DFT results

Compound & Space group & System & Functional & Result \\
\hline
A15 Cr3Ge & - & on the lattice of Cr3Si & DFT-PBE & density of states within about 0.2 eV of the Fermi level 0.705 states/eV per atom; largest spin moment on one atom 0.000 μB \\
CoNiCu & P3m1 & - & EAM (force field) & shear modulus (Hill average) 70.31 GPa; Young's modulus (Hill average) 183.2 GPa; elastic constant C11 275.9 GPa; elastic constant C12 108.6 GPa; elastic constant C13 82.74 GPa; elastic constant C33 291.1 GPa \\